Cs2Pb2I5Br (space group I4/mmm) by PBE+D3(BJ) (remark: doubtful: it includes the strain energy of another functional's geometry) → E_mix (ref. CsPbBr3 and CsPbI3, both Pm-3m) 2.595 meV atom⁻¹